Calculated properties

| formula | space group | method | remark | E_form [eV atom⁻¹] |
|---|---|---|---|---|
| Cs2AuCl4 | I4/mmm | DFT-PBE | - | -1.5 |
| Y3AlN4 | R-3m, no. 166 | SevenNet-l3i5+D3(BJ) (machine-learned potential) | - | -1.6 |
| WNbS2Te2 | P-6m2, no. 187 | PBE+D3(BJ) | - | -0.6 |
| CuSn4As3 | P-6m2 | PBE+D3(BJ) | doubtful: it includes the strain energy of another functional's geometry | 0.2 |